Compound & Symmetry & System & Method & Remark & Result \\
\hline
Al$_2$CuNiCo & P3m1, no. 156 & - & LDA & - & density of states within about 0.4 eV of the Fermi level 0.593 states/eV per atom \\
CuRbTe$_3$ & C2/c, no. 15 & copper-site zinc, 1 in 6 & rev-vdW-DF2 & doubtful & density of states within about 0.4 eV of the Fermi level 0.392 states/eV per atom \\
Ta3W3C2N4 & P3m1 & - & MVS & - & density of states within about 0.4 eV of the Fermi level 0.173 states/eV per atom \\
Mg2Zn3Ga4 & Fmmm & Cd substituting for Ga, 1 in 16 & r²SCAN & - & density of states within about 0.4 eV of the Fermi level 0.307 states/eV per atom \\
Si5Ge2Sn3 & Imm2 & neutral Ge vacancy (next to 4 Si), 30-atom cell & PBEsol & - & density of states within about 0.4 eV of the Fermi level 0.230 states/eV per atom \\
PdYCa$_2$Sr & P2/m, no. 10 & palladium-site gold, 1 in 6 & r2SCAN+SOC & - & density of states within about 0.4 eV of the Fermi level 0.884 states/eV per atom \\
TaPdCu4 & F-43m & - & PBEsol & - & density of states within about 0.4 eV of the Fermi level 0.464 states/eV per atom \\
AgPt$_9$Mg$_2$ & P4/mmm, no. 123 & magnesium-site zinc, 1 in 4 & SOGGA11 & - & density of states within about 0.4 eV of the Fermi level 0.779 states/eV per atom \\
WPt4Cu3 & C2/m & neutral Cu-on-Pt antisite, 32-atom cell & v2-sregTM & - & density of states within about 0.4 eV of the Fermi level 0.567 states/eV per atom \\
Co$_9$WTi$_2$ & R3m, no. 160 & - & HSE06 & - & density of states within about 0.4 eV of the Fermi level 0.382 states/eV per atom \\
ZnIr$_2$Y$_3$Mg$_3$ & P31m, no. 157 & yttrium-site lanthanum, 1 in 9 & LDA & - & density of states within about 0.4 eV of the Fermi level 0.646 states/eV per atom \\
SnW$_3$S$_7$Se & P3m1, no. 156 & sulfur-site arsenic (site 7 of 7), 1 in 21 & GFN1-xTB (tight binding) & doubtful: it relaxed to a cell whose proportions differ from the given one's by over 8% & density of states within about 0.4 eV of the Fermi level 0.181 states/eV per atom \\
Mo$_2$Nb$_2$S$_7$Se & P3m1, no. 156 & - & r²SCAN & - & density of states within about 0.4 eV of the Fermi level 0.352 states/eV per atom \\
Mn2PdAu3 & Cmmm & neutral Au vacancy (next to 4 Au, 6 Mn and 2 Pd), 36-atom cell & N12 & - & density of states within about 0.4 eV of the Fermi level 0.631 states/eV per atom; net spin moment of the cell 0.000 μB; largest spin moment on one atom 3.876 μB \\
Ti$_3$C$_2$Si MAX phase & - & - & AM05 & - & density of states within about 0.4 eV of the Fermi level 0.303 states/eV per atom \\
ZnCu$_6$Pt$_5$ & Immm, no. 71 & neutral copper-on-platinum antisite (site 2 of 3), 36-atom cell & vdW-DF-C09 & doubtful: the average over energy may be far from the value at the Fermi level itself, and can even change the other way & density of states within about 0.4 eV of the Fermi level 0.563 states/eV per atom \\
GaCo$_4$Se$_8$ & I-4m2, no. 119 & - & PBEsol & - & density of states within about 0.4 eV of the Fermi level 0.591 states/eV per atom \\
Pt$_2$YMgP$_2$ & P6$_3$/mmc, no. 194 & yttrium-site lutetium, 1 in 6 & rev-vdW-DF2 & - & density of states within about 0.4 eV of the Fermi level 0.360 states/eV per atom \\
MnFe5PdNi3 & P4mm & Mo substituting for Fe (site 2 of 5), 20% Mo & PBEsol & doubtful & density of states within about 0.4 eV of the Fermi level 0.950 states/eV per atom; spin polarisation near the Fermi level -15.33 %; net spin moment of the cell 9.36 μB; largest spin moment on one atom 2.712 μB \\
FeMnMg$_6$O$_8$ & P4/mmm, no. 123 & oxygen-site sulfur (next to 6 Mg), 1 in 16 & OFR2 & - & density of states within about 0.4 eV of the Fermi level 0.128 states/eV per atom; spin polarisation near the Fermi level 96.48 %; net spin moment of the cell 2 μB; largest spin moment on one atom 4.373 μB \\
Cu$_9$Ni$_3$Pt$_4$ & Amm2, no. 38 & neutral platinum vacancy (next to 10 Cu and 2 Ni), 32-atom cell & AM05 & - & density of states within about 0.4 eV of the Fermi level 0.957 states/eV per atom; spin polarisation near the Fermi level -18.03 %; net spin moment of the cell 2.355 μB; largest spin moment on one atom 0.369 μB \\
TiIrGe & P-6m2 & - & PBEsol & - & density of states within about 0.4 eV of the Fermi level 0.631 states/eV per atom \\
ScPd7Ga2 & I4/mmm & Li substituting for Pd (4-fold site), 7.14% Li & LDA & - & density of states within about 0.4 eV of the Fermi level 0.273 states/eV per atom \\
V3S4 & P63/m & C substituting for S (4-fold site), 1 in 16 & HSE06 & - & density of states within about 0.4 eV of the Fermi level 0.244 states/eV per atom \\
MoSi$_2$ & Pnma, no. 62 & - & r2SCAN+D3(BJ)-ATM+SOC & - & density of states within about 0.4 eV of the Fermi level 0.094 states/eV per atom \\
ZrHf$_3$C$_2$S$_2$ & P3m1, no. 156 & neutral hafnium vacancy (site 2 of 3), 32-atom cell & PBEsol & - & density of states within about 0.4 eV of the Fermi level 0.235 states/eV per atom \\
AuSnSb & F-43m & - & SCAN+rVV10 & - & density of states within about 0.4 eV of the Fermi level 0.363 states/eV per atom \\
Zn$_3$Rh$_4$Sb & I4/mmm, no. 139 & neutral zinc-on-antimony antisite, 32-atom cell & optB88-vdW & - & density of states within about 0.4 eV of the Fermi level 0.332 states/eV per atom \\
Zr$_3$MgN & Pm-3m, no. 221 & neutral nitrogen vacancy, 35-atom cell & r2SCAN+rVV10+SOC & - & density of states within about 0.4 eV of the Fermi level 0.610 states/eV per atom \\
ZnCu$_6$ & R-3, no. 148 & zinc-site mercury, 1 in 4 & HSE06 & - & density of states within about 0.4 eV of the Fermi level 0.234 states/eV per atom \\
RuCa$_2$Si$_2$ & C2/m, no. 12 & - & vdW-DF3-opt1 & - & density of states within about 0.4 eV of the Fermi level 0.531 states/eV per atom \\
Hf3C2Si & P63/mmc & Ge substituting for Si, 25% Ge & r²SCAN & - & density of states within about 0.4 eV of the Fermi level 0.251 states/eV per atom \\